MoO3 (P-42_1m); DFT (PBEsol); median optical transition energy: 4.504 eV